1. Fe3CoB8 [Pm, monoclinic], (100) face: DFT-r2SCAN surface energy 2.21 J/m^2